{"compound": "MnPu2N2Te2", "space_group": "C2/m", "method": "HSE", "computed E_g [eV]": 0.00}
{"compound": "hexagonal AcPdP", "space_group": "P-6m2", "method": "HSE", "computed E_g [eV]": 0.00}
{"compound": "Tl3RhF7", "space_group": "P1", "method": "HSE", "computed E_g [eV]": 0.82}
{"compound": "MnIn2Zr2S6", "space_group": "C2/m", "method": "r²SCAN", "computed E_g [eV]": 0.63}
{"compound": "monoclinic Rb3Ge2H4", "space_group": "C2/c", "method": "HSE", "computed E_g [eV]": 0.00}
{"compound": "monoclinic americium(II) iodide (AmI2)", "space_group": "P2_1/c", "method": "r²SCAN+rVV10", "computed E_g [eV]": 1.16}
{"compound": "CuTiF6", "space_group": "C2/c", "method": "HSE", "computed E_g [eV]": 4.60}
{"compound": "monoclinic KEuP4O12", "space_group": "P2_1/c", "method": "r²SCAN", "computed E_g [eV]": 0.78}